First-principles data

amorphous ternary oxide containing gallium and zinc in a mole ratio of 5 to 1, O atom (bonded to 3 Ga; 3.17 Å from the defect) (the lower in coupling of 2 such) at an O vacancy (charge +2; the missing O was bonded to 3 Ga; nearest metals Ga at 1.9 Å, Ga at 2.8 Å, Ga at 2.9 Å, Ga at 3.1 Å and Ga at 3.6 Å) / LAK on r2SCAN geometries (remark: such values missed their lab check; a learned potential made the glass; includes a lasting rearrangement of the glass) / quadrupole coupling C_Q of ¹⁷O: 4.24 MHz